{"formula": "transition state of the gas-phase ligand exchange Ru(acac)2(CO)2 + Al(CH3)2Cl → Ru(acac)Cl(CO)2 + Al(acac)(CH3)2", "case": "singlet path, step 2 of 2; acac: acetylacetonate", "xc": "ωB97X-D3(BJ)", "Al-O distance (bond that the reaction forms) [Å]": 1.89, "Al-O Mayer bond order (bond that the reaction forms)": 0.81}
{"formula": "encounter complex for gas-phase conversion of Si(CH3)2(OCH3)2 and Al(CH3)3 into Si(CH3)3(OCH3) and Al(CH3O)(CH3)2 by ligand exchange", "case": "singlet state", "xc": "ωB97X-D3(BJ)", "Al-O distance (bond that the reaction forms) [Å]": 2.01, "Al-O Mayer bond order (bond that the reaction forms)": 0.39}